Calculated properties

r2SCAN meta-GGA run on ordered In0.25Al0.75As [P-43m, #215], zirconium incorporated on the aluminum sublattice, alloy with ordered site occupancies finished: nearest-neighbor Zr-As distance (charge state +1) = 2.61 angstrom, magnitude of the Zr displacement from its lattice site for defect charge +1 = 0.02 angstrom, nearest-neighbor Zr-As distance (charge state 0) = 2.63 angstrom, magnitude of the Zr displacement from its lattice site for defect charge 0 = 0.02 angstrom